DFT results

crystal  symmetry  functional  remark  energy of formation [eV per atom]
HgAlInS2Te2  C2  LDA  doubtful: it includes the strain energy of another functional's geometry  -0.50
Ni$_5$Nb$_3$Ti$_2$  P4/mmm, No. 123  PET-OMat-S (machine-learned potential)  -  -0.22
Pt$_9$MnTa$_2$  P4/mmm, No. 123  AM05  doubtful: it includes the strain energy of another functional's geometry  -0.58
SnPb$_5$Se$_4$Te$_2$  Pm, No. 6  rMS-RPBEl  doubtful: it includes the strain energy of another functional's geometry  -0.28
Sn$_3$TaTe$_8$  P$\bar{3}$m1, No. 164  HSE06+D3(BJ)  doubtful: it includes the strain energy of another functional's geometry  -0.14
Bi$_2$NiBa  Cmcm, No. 63  optPBE-vdW  doubtful: it includes the strain energy of another functional's geometry  -0.49
Mg$_4$La$_3$Sr  I4$_1$/amd, No. 141  r2SCAN  -  -0.09
Al$_2$PSb  Ama2, No. 40  r2SCAN  -  -0.43